orthorhombic WTiO5 (Pmn21, no. 31) (+2% strain applied along the [010] axis) was studied in PBE, where its E(ε) − E(0) equals 1.822 meV/atom and its uniaxial stress σ (positive in tension) equals 1.951 GPa.
trigonal TiZrHfN3 (P3m1, no. 156) was studied in PBEsol, where its V/N equals 11 Å³ per atom.
Within PBEsol, Mg2SnSiN4 (I-4) (+3% biaxial strain in the (100) plane, other dimensions held) is found to have an electron effective mass of 0.23 m_e.
In3GaP4 (R3m) was studied in r2SCAN, where its formation enthalpy equals -0.4 eV/atom.
Within SevenNet-0 (machine-learned potential), Co2NiGe6 (P-3m1) is found to have a bulk modulus B of 112 GPa.
tetragonal SnTiBa2O6 (P4/mmm, no. 123) (under 9 GPa) was studied in r2SCAN (remark: doubtful), where its orientationally averaged effective hole mass (harmonic average) equals 1.435 m_e.
Within SevenNet-0 (machine-learned potential), trigonal ordered Cd0.5Hg0.25Zn0.25S (P3m1, no. 156) is found to have a stiffness matrix element C44 of 13.77 GPa, a Poisson's ratio (Voigt–Reuss–Hill average) of 0.365, a speed of sound (longitudinal, polycrystalline) of 3.812 km/s, an isotropic aggregate V_S of 1.758 km/s and a Θ_D (elastic) of 201.9 K.
CuPt-ordered In0.5Ga0.5As (R3m, no. 160) (under biaxial strain of -0.5% in the (0001) plane) was studied in PBE (remark: without LO-TO splitting), where its highest optical phonon frequency at Γ equals 235 cm^-1.